We ran DFT (LDA) on Ti$_{2}$PN (space group P4/mmm) and found that its near-Fermi-level density of states (DOS, window half-width ≈ 0.2 eV) is 0.578 states/eV per atom and its mean carrier speed at the Fermi energy is 5.121 10⁵ m/s.